Simulation summary

Na5Bi4S9 (sodium bismuth sulfide) (space group I4/mmm) by r2SCAN+rVV10 => formation energy -0.86 eV/atom
1T-NbS2 (space group P-3m1) by r2SCAN+D4 => magnetic moment 0.00 μB/atom
AgTa3V2O13 (space group R-3c) by r²SCAN => magnetic moment 0.00 μB/atom
intermetallic ZrBi2 (space group Pnma), (103)-oriented surface by r²SCAN => surface energy 0.66 J/m2
intermetallic Ta3Co2Au3 (space group P2/m), (001)-oriented surface by r²SCAN => adsorption energy of whole H2O in r2SCAN -0.24 eV
V2Pt2K2OS7 (space group Pmn2_1) by r2SCAN+rVV10 => volume 24.2 Å³/atom
Ca9ReO9 (calcium rhenium oxide) (space group P4/nmm) by r²SCAN => density 4.38 g/cm³, energy above competing phases 49 meV/atom, cohesive energy 5.73 eV/atom, states at Fermi level 0.04 per eV per atom
In3CdGeN5 (space group C222_1) by r²SCAN => formation energy -0.07 eV/atom
BaLa5AlSiN2 (space group P4/mmm) by r²SCAN => formation energy -0.81 eV/atom
ilmenite-type ZnTiO3 (space group R-3) by r2SCAN+U => formation energy -2.67 eV/atom [experimental value: formation enthalpy -309.1 kcal/mol (298 K)]
KCu3Zr2O6 (potassium copper zirconium oxide) (space group C2/m) by r²SCAN => bulk modulus 119 GPa
Pt4AlSnGe2 (platinum aluminum tin germanide) (space group Cmc2_1), (110)-oriented surface, slab: large by BEEF-vdW, on RPBE's structures => adsorption energy of H by BEEF-vdW -0.07 eV, adsorption energy of CO by BEEF-vdW -0.57 eV, adsorption energy of H less that of CO by BEEF-vdW 0.50 eV
LaScSb (lanthanum scandium antimonide) (space group I4/mmm) by r²SCAN => density 5.83 g/cm³, cohesive energy 4.54 eV/atom, states at Fermi level 0.664 per eV per atom
intermetallic HfZr2Ni2 (space group Pnnm), (010)-oriented surface, without spin polarization by r²SCAN => surface energy 1.95 J/m2
Ga2Mg3BaGe2O10Cl2 (space group P2_1/m) by HSE06 => magnetic moment 0.00 μB/atom
Ag2Sr2SeSF2 (space group R3m) by r2SCAN+rVV10 => volume 20.5 Å³/atom